Calculated properties

crystal; case; functional; remark; result
clean tungsten (110) surface; "reaction [C5H7O2]* + HfCpCl3 → Cl* + [C5H7O2]Hf(C5H5)Cl2* (HfCpCl3 = trichloro(cyclopentadienyl)hafnium) at a full inhibitor layer of acetylacetone (enol) (bound by Hacac → C5H7O2* + ½ H2; 2.7 per nm²), 1.48 nm² periodic slab, gas held at 10 Pa"; transition-state theory on optB88-vdW//r2SCAN+rVV10; "not checked against measurements; from a constrained structure, not a true saddle; with estimated vibrations"; "E_a(from adsorbed state, 250 °C) in the Arrhenius rate law 1.96 eV; log10 of the rate constant from the adsorbed state in s⁻¹ at 250 °C -6.7; log10 of the backward rate constant (s⁻¹) at 250 °C 1.0; log10(forward TOF / s⁻¹) at 250 °C, without the back reaction -15.1"
methylated a-SiO2 slab modeling SiOCH, bearing 2.8 Si-CH3 groups and 1.4 OH groups per nm²; reaction Ru(chd)(CO)3 → Ru(chd)(CO)2* + CO (Ru(chd)(CO)3 = tricarbonyl(1,3-cyclohexadiene)ruthenium), 1.45 nm² periodic slab, gas held at 10 Pa; transition-state theory on rev-vdW-DF2//r2SCAN+rVV10; "this method missed its lab check on sticking probabilities; one patch of a glass that a learned potential made; the slab may have a lower form; with estimated vibrations"; "E_a(from adsorbed state, 250 °C) in the Arrhenius rate law 1.51 eV; log10 of the rate constant from the adsorbed state in s⁻¹ at 250 °C -1.7; log10 of the backward rate constant (s⁻¹) at 250 °C 10.6; log10 of the reaction probability per impingement at T = 250 °C -15.3"
a-HfO2 with an OH site density of 6.7 sites/nm²; "reaction C4H12NOSi* + H2 → C4H13NOSi + H* at a full inhibitor layer of bis(dimethylamino)dimethylsilane (bound by SiMe2(NMe2)2 + H* → SiC4H12N* + C2H7N; 1.7 per nm²), 1.19 nm² periodic slab, gas held at 10 Pa"; transition-state theory on optB88-vdW//r2SCAN+rVV10; "r2SCAN+rVV10 missed its lab check on layers' densities and losses; one patch of a glass that a learned potential made"; "E_a(from adsorbed state, 250 °C) in the Arrhenius rate law 1.48 eV; log10 of the rate constant from the adsorbed state in s⁻¹ at 250 °C -5.5; log10 of the backward rate constant (s⁻¹) at 250 °C 8.7; E_A (Arrhenius) for volatile product desorption at 250 °C 1.62 eV; 250 °C desorption rate constant of the gaseous product, as log10(k/s⁻¹) 3.7; log10 of the reaction probability per impingement at T = 250 °C -22.4"
amorphous Si3N4 with 4.3 NH2 and 4.3 NH per nm²; reaction butanal → C4H8O* (in which the surface's Si-N bond parts), 1.16 nm² cell, gas at 10 Pa; transition-state theory on rev-vdW-DF2//r2SCAN+rVV10; "this method missed its lab check on sticking probabilities; its edge-sharing tetrahedra may be unusually reactive; one patch of a glass that a learned potential made; the slab has a lower form"; "E_a(from adsorbed state, 250 °C) in the Arrhenius rate law 0.75 eV; log10 of the rate constant from the adsorbed state in s⁻¹ at 250 °C 3.9; log10 of the backward rate constant (s⁻¹) at 250 °C -1.9; log10(forward TOF / s⁻¹) at 250 °C, without the back reaction -3.7"
clean copper (111) surface; "reaction Si2Cl6 → Si(SiCl3)Cl2* + Cl* at a full inhibitor layer of butanethiol (bound by BuSH → C4H9S* + ½ H2; 6.1 per nm²), 1.48 nm² periodic slab, gas held at 10 Pa"; transition-state theory on rev-vdW-DF2//r2SCAN+rVV10; "not checked against measurements; a surface atom is drawn up, over an unknown barrier; from a constrained structure, not a true saddle; its electronic state is in doubt; with estimated vibrations"; "E_a(from adsorbed state, 400 °C) in the Arrhenius rate law 2.44 eV; log10 of the rate constant from the adsorbed state in s⁻¹ at 400 °C -5.2; log10 of the reaction probability per impingement at T = 400 °C -20.6"
TiN(100) (clean surface); "reaction Ru(EtCp)2 → C14H17Ru* + H* (by C-H scission, on the surface's metal atoms; Ru(EtCp)2 = bis(ethylcyclopentadienyl)ruthenium) at a full inhibitor layer of thiophene (bound by thiophene → C4H3S* + ½ H2; 3.9 per nm²), less one molecule per cell,, 1.78 nm² periodic slab, gas held at 10 Pa"; transition-state theory on optB88-vdW//r2SCAN+rVV10; "not checked against measurements; from a constrained structure, not a true saddle; with estimated vibrations"; "E_a(from adsorbed state, 250 °C) in the Arrhenius rate law 1.08 eV; log10 of the rate constant from the adsorbed state in s⁻¹ at 250 °C 3.1; log10 of the reaction probability per impingement at T = 250 °C -4.6"
clean ruthenium (0001) surface; "reaction Hf(NMe2)4 → C8H23HfN4* + H* (by C-H scission; Hf(NMe2)4 = tetrakis(dimethylamido)hafnium), 1.01 nm² periodic slab, gas held at 10 Pa"; transition-state theory on r2SCAN+rVV10; "this method missed its lab check on sticking probabilities; crowded by its periodic images"; "E_a(from adsorbed state, 250 °C) in the Arrhenius rate law 0.32 eV; log10 of the frequency factor for reaction of the adsorbed molecule in s⁻¹ at 250 °C 13.1; log10 of the rate constant from the adsorbed state in s⁻¹ at 250 °C 10.1; log10 of the backward rate constant (s⁻¹) at 250 °C 3.9; log10 of the reaction probability per impingement at T = 250 °C 0.0"
a-Al2O3 with an OH site density of 7.2 sites/nm²; "reaction [CH3O3S]* + MoCl5 → Cl* + [CH3O3S]MoCl4 at a full inhibitor layer of methanesulfonic acid (bound by MeSO3H + OH* → CH3SO3* + H2O; 3.6 per nm²), 1.11 nm² periodic slab, gas held at 10 Pa"; transition-state theory on optB88-vdW//r2SCAN+rVV10; "not checked against measurements; from a constrained structure, not a true saddle; one patch of a glass that a learned potential made; the slab has a lower form; the true top may be higher; with estimated vibrations"; "E_a(from adsorbed state, 400 °C) in the Arrhenius rate law 1.24 eV; log10 of the rate constant from the adsorbed state in s⁻¹ at 400 °C 3.9; log10 of the reaction probability per impingement at T = 400 °C -7.6"